V2WRu2Si (No. 164); DFT (r2SCAN); volume per atom 13.3 Å3/atom